First-principles data

DD-PBE0 on HSE06 geometries predicts that Ru on Al's site in wurtzite AlN (P63mc) (charge 0, spin 1/2, about C1 symmetry, nucleus: Al with 4 N at 1.88 to 1.90 Å, 3.13 Å from the atom with the most spin) has an e²qQ/h of ²⁷Al of -1.69 MHz and a Voronoi spin population of the atom of 0.002 electrons. r²SCAN on HSE06 geometries predicts that the O<sub>i</sub>-Y<sub>Al</sub> complex in α-alumina (R-3c) (charge -1, spin 1/2, about C1 symmetry, nucleus: Al with 6 O at 1.84 to 2.04 Å, 1.9 Å from the atom with the most spin) (remark: this charge is never the stable one) has an e²qQ/h of ²⁷Al of 5.00 MHz and a Voronoi spin population of the atom of -0.005 electrons.